Simulation summary

Q: What does r2SCAN+SOC give for Pd5Cu2Sb (space group C2/m)?
A: The average DOS within approximately ±0.4 eV of the Fermi level is 0.394 states/eV per atom.